{"formula": "fluorinated wurtzite ZnO (10-10) surface with an F coverage of 11.9 nm⁻²", "case": "top Zn atom (originally bonded to 4 F and 1 O) carrying 2 NH3, in-plane supercell area: 1.34 nm2", "xc": "r2SCAN+rVV10", "remark": "the surface is metastable, as it has a lower form", "Bader charge of the Zn atom [e]": 1.29, "total Bader charge of the ligands [e]": 0.34, "outward displacement of the Zn atom [Å]": 1.54, "length of the Zn atom's shortest bond to the surface [Å]": 1.94, "number of the Zn atom's remaining bonds to the surface": 2}
{"formula": "substitutional Ge on one Si site 0.5 Å below the Si-terminated (112) surface of tetragonal WSi₂", "xc": "r2SCAN+rVV10 on rescaled rev-vdW-DF2 geometries", "remark": "the same calculation in rev-vdW-DF2 missed its lab check on pure metals", "substitution energy (Ge taken from solid Ge, Si returned to solid Si) [eV]": 0.08, "segregation energy (from the like site 4.4 Å deep, negative if this site is favored) [eV]": -0.58}
{"formula": "amorphous indium-zinc oxide (2:1 In:Zn)", "case": "O atom (bonded to 4 In; 3.45 Å from the defect) at an O vacancy holding one H (charge -1; as H on metal; the missing O was bonded to 3 In; nearest metals In at 1.5 Å, In at 2.1 Å, In at 2.4 Å, Zn at 2.4 Å and In at 3.6 Å)", "xc": "LAK on r2SCAN geometries", "remark": "such values missed their lab check; a learned potential made the glass; it may ionize in a larger cell; metals trap two of the electrons, and in HSE06 such forms are almost never as stable as charge +1; includes a lasting rearrangement of the glass", "quadrupole coupling C_Q of ¹⁷O [MHz]": -1.59}
{"formula": "amorphous mixed oxide of indium, gallium and zinc in the atomic proportions 1:1:4", "case": "O atom (neighbours Zn at 1.92 Å (which has 4 O), Zn at 1.95 Å (4 O), In at 2.15 Å (6 O); 2.3 Å from the defect) at an O vacancy (charge +2; the missing O was bonded to 2 In, 1 Ga and 1 Zn; nearest metals In at 1.9 Å, Zn at 2.0 Å, Ga at 2.4 Å, In at 2.6 Å and Zn at 3.2 Å)", "xc": "LAK ΔSCF on r2SCAN geometries", "remark": "not checked against measurements; a learned potential made the glass; without the cell's charged background, about 0.2 eV higher per unit of positive charge", "core-level O 1s binding-energy shift (relative to its element's mean in the defect-free film) [eV]": -0.05}
{"formula": "NH2 adsorbed on α-cristobalite SiO2(101) with 4.9 single silanols per nm²", "case": "coverage 0.61 per nm², intact", "xc": "r2SCAN+rVV10", "deformation energy of the surface [eV]": 0.22, "deformation energy of the adsorbate [eV]": 0.01, "interaction energy of the deformed adsorbate and surface [eV]": -0.82, "nonlocal dispersion term of the adsorption energy [eV]": -0.07, "zero-point energy change on adsorption [eV]": 0.10, "highest harmonic wavenumber of the adsorbate [cm-1]": 3483}
{"formula": "gaseous NbO(OH)3", "case": "name: trihydroxooxoniobium", "xc": "B2GP-PLYP-D3(BJ)//ωB97X-D3(BJ)", "remark": "not checked against measurements", "vertical ionization energy [eV]": 11.64, "adiabatic ionization energy [eV]": 10.54, "adiabatic electron affinity [eV]": 0.07, "anion vertical detachment energy [eV]": 1.15}
{"formula": "Ru", "sg": "P6₃/mmc", "case": "Au solute atom at the (0001) surface, Au adsorbed at a terrace hcp site, unreconstructed stepped (01-19) surface with the A step (close-packed, square microfacet), 10.5 Å mean terrace width, A/B steps alternating, 1 Au every 8.1 Å along the step direction", "xc": "DFT-PBEsol", "remark": "not checked against measurements; on a coarse k-mesh", "energy above its best site as an adatom on the terrace [eV]": 0.01}
{"formula": "(110)-oriented TiO₂/SiO₂ superlattice in the rutile structure", "case": "2 and 1 cation planes in turn, stress-free, space group Cmcm, the ideal rutile cell's axes a ≤ b", "xc": "r2SCAN+rVV10", "remark": "not checked against measurements; functionals give different space groups; one mode may be slightly unstable", "lattice constant a [Å]": 4.497, "lattice constant b [Å]": 4.497, "lattice constant c [Å]": 2.842, "volume per formula unit [Å³]": 28.74, "largest deviation of a cell angle from 90° [degrees]": 0.7}
{"formula": "(Zn, Hf)-codoped w-GaN with Zn on 12.5% and Hf on 12.5% of cation sites", "case": "cell and ions relaxed to zero stress, single Ga₃₆Zn₆Hf₆N₄₈ SQS cell", "xc": "DFT-HSE06", "remark": "not checked against measurements", "longitudinal sound speed along c at open circuit [km/s]": 6.74}
{"formula": "perovskite-type BaTiO₃ in which calcium replaces 6 of the barium atoms in 8 formula units", "case": "stress-free P42mc structure, one SQS configuration", "xc": "HSE06 on r2SCAN+rVV10 geometries", "remark": "not checked against measurements", "theoretical band gap [eV]": 3.73}
{"formula": "nonpolar o-phase (Pbcn) HfO₂ (110) film with 6 layers of metal ions and vacuum on both sides", "case": "4.9 x 5.7 x 5.2 Å reference cell for hkl, uncovered surfaces", "xc": "r2SCAN+rVV10", "remark": "not checked against measurements", "surface stress along the cell's 5.20 Å edge (positive if tensile) [N/m]": -3.06, "surface stress perpendicular to the cell's 5.20 Å edge (positive if tensile) [N/m]": -0.55, "magnitude of the shear surface stress along the cell's 5.20 Å edge [N/m]": 0.03}
{"formula": "aqueous-phase oxidation of SiH(GeH₃)₂-GeH₃ (a model cluster for SiGe) with H₂O₂ at the Si-Ge bond", "case": "oxidation by a one-step mechanism, 1 mol dm⁻³ etchant, 3 explicit water molecules added", "xc": "PBE0-D3(BJ)/SMD//B3LYP-D4", "remark": "this method missed its lab check; ωB97M-V's barriers for Ge and SiGe are far above those from measured etch rates", "Gibbs energy barrier at 25 °C (largest rise from the reactants or any minimum reached first) [kJ/mol]": 125.5, "log10 of the Eyring rate per bond in s⁻¹ (25 °C, 1 mol/L of etchant)": -9.2}
{"formula": "first transition state in the aqueous cleavage of the Si-O bond of Si(OSiH3)2(NH2)-OSiH3 (a cluster model of silicon oxynitride) by water (helped by H3PO4)", "case": "3 further explicit waters, etchant at 1 mol/L, associative path; at this point: Si-O forms", "xc": "B3LYP-D4/C-PCM", "Si-O distance (bond to the leaving group) [Å]": 1.610, "magnitude of the imaginary frequency [cm-1]": 119, "Si-O distance (forming bond) [Å]": 2.264, "angle between the forming bond and the bond to the leaving group [degrees]": 85}
{"formula": "A-La₂O₃", "case": "Mn_{La}, spin-polarized, total moment 3 μB at charge state +1 and 4 μB at charge state 0, not the lowest-energy structure but a metastable one at charge state 0", "xc": "HISS", "remark": "one charge is never the lowest (negative U)", "mass-weighted displacement ΔQ between the charge states (+1/0) [amu^½ Å]": 2.94, "largest displacement of an atom between the charge states (+1/0) [Å]": 0.26}
{"formula": "gaseous NbO(OMe)", "case": "name: methoxooxoniobium", "xc": "binary-encounter-Bethe (BEB) theory on Hartree-Fock orbitals with an ωB97M-V threshold", "remark": "not checked against measurements; Hartree-Fock's electronic state may differ from DFT's", "electron-impact ionization rate coefficient (Maxwellian electrons, kT = 2 eV) [m³/s]": 6.1e-16, "electron-impact ionization rate coefficient (Maxwellian electrons, kT = 3 eV) [m³/s]": 3.3e-15, "electron-impact ionization rate coefficient (Maxwellian electrons, kT = 5 eV) [m³/s]": 1.6e-14, "electron-impact ionization rate coefficient (Maxwellian electrons, kT = 10 eV) [m³/s]": 7.5e-14}
{"formula": "H-terminated Si(100)-(2×1), one H per dimer atom, after substituting F for 6.8 H per nm²", "case": "in-plane supercell area: 1.18 nm2", "xc": "r2SCAN+rVV10", "remark": "this method missed its lab check on level shifts", "shift of the vacuum level from the unmodified surface (against the potential deep in the slab) [eV]": 1.60}